Q: What does HSE06+D3 give for ZrTeSe4 in C2/m, #12 (+3% (100) biaxial strain, out-of-plane dimension fixed)?
A: The electron band mass is 0.16 m0.

Task: estimate the DFT (LDA) result for K6SrF8 in R-3, #148.
Answer: electron band mass 0.54 m0